DFT results

* quadruple perovskite Cu3AgV4O12: PBEsol (remark: doubtful: the cell and its end members may not have kept one structure) E_mix (ref. CuVO3 and AgVO3, both Im-3) -42.15 meV/atom